DFT results

r2SCAN predicts that orthorhombic Au3La2Ge(111) surface [Fmmm] has an Ead of H using r²SCAN of -0.346 eV, an energy of adsorption of CO (r²SCAN meta-GGA) of -0.87 eV and a r2SCAN adsorption energy of H relative to that of CO of 0.52 eV.
r2SCAN gives the (0001) surface of Hf2AlC MAX phase [P63/mmc] an Ead of H using r²SCAN of -1.61 eV.
r2SCAN gives the (100) surface of ZrOsAl [Amm2] an Ead of H using r²SCAN of -0.706 eV, an energy of adsorption of CO (r²SCAN meta-GGA) of -2.27 eV and a r2SCAN adsorption energy of H relative to that of CO of 1.56 eV.
r2SCAN gives orthorhombic IrNd2(001) surface [Pnma] (slab: large) an Ead of H using r²SCAN of -0.74 eV, an energy of adsorption of CO (r²SCAN meta-GGA) of -1.96 eV and a r2SCAN adsorption energy of H relative to that of CO of 1.22 eV.
r2SCAN gives the (110) surface of Ti2Ni [Fd-3m] an Ead of H using r²SCAN of -1.29 eV, an Ead of S using r²SCAN of -3.872 eV and a r2SCAN adsorption energy of H relative to that of S of 2.58 eV.
r2SCAN predicts that orthorhombic Sn7Ni2Ce3(151) surface [Cmmm] (slab: large) has an Ead of H using r²SCAN of -0.196 eV.
r2SCAN gives orthorhombic TiZr2N3 [Immm] (slab: large) an Ead of H using r²SCAN of -0.212 eV.
r2SCAN gives orthorhombic Ta3HfSi2 [Fmm2] (remark: −0.91 eV on another face) an Ead of H using r²SCAN of -1.28 eV.
r2SCAN predicts that rhombohedral Zn15Sm2Li2(0001) surface [R-3m] has an Ead of H using r²SCAN of -0.37 eV.
r2SCAN predicts that tetragonal Al2Zr9Sc(001) surface [P4/mmm] has an Ead of H using r²SCAN of -1.17 eV.
r2SCAN predicts that the (001) surface of Ti5Ga3 [I4/mcm] has an Ead of H using r²SCAN of -1.20 eV, an Ead of N using r²SCAN of -3.18 eV and a r2SCAN adsorption energy of H relative to that of N of 1.98 eV.
r2SCAN gives the (001) surface of GdTiGe [I4/mmm] an Ead of H using r²SCAN of -0.37 eV, an Ead of S using r²SCAN of -2.73 eV and a r2SCAN adsorption energy of H relative to that of S of 2.36 eV.
r2SCAN gives cubic Al2Ta3C(110) surface [P4132] an Ead of H using r²SCAN of -1.301 eV.
r2SCAN gives rhombohedral Ni3Gd2Si(01-15) surface [R-3m] (slab: large) an Ead of H using r²SCAN of -0.80 eV, an energy of adsorption of CH3 (r²SCAN meta-GGA) of -0.09 eV and a r2SCAN adsorption energy of H relative to that of CH3 of -0.71 eV.
r2SCAN gives orthorhombic NiTi4C2(130) surface [Cmcm] an Ead of H using r²SCAN of -1.256 eV.
r2SCAN predicts that rhombohedral Hf5Ga2N3(01-12) surface [R-3m] has an Ead of H using r²SCAN of -0.79 eV, an Ead of N using r²SCAN of -2.00 eV and a r2SCAN adsorption energy of H relative to that of N of 1.21 eV.